First-principles data

Sr3Mn2HfO9 in P-3m1
functional: r²SCAN+U
effective mass of electrons: 0.77 m₀

YScMn2Si2C in #8
functional: DFT-r2SCAN
mean Bader basin volume V_Bader of Y: 14.4 Å³
mean Bader basin volume V_Bader of Sc: 11.2 Å³
mean Bader basin volume V_Bader of Mn: 12.9 Å³
mean Bader basin volume V_Bader of Si: 21.3 Å³
mean Bader basin volume V_Bader of C: 14.4 Å³